DFT results

Q: What does DD-r2SCANH give for a P-for-S substitution (PS) (next to 6 Sr) in tetragonal ordered Sr₀.₇₅Ca₀.₂₅S (space group P4/mmm) (substituted fraction x = 1/16)?
A: The net spin magnetisation per cell is 1 μ_B and the largest local magnetic moment (spin contribution) is 0.686 μ_B.

Task: estimate the DFT (PBEsol) result for a (110) surface slab of RuZr₃O (≈9-Å-thick layer with the outermost Zr substituted by Ti, indices in the ordered crystal's lattice basis).
Answer: electronic density of states near the Fermi level (within about 0.2 eV) 0.812 states/eV per atom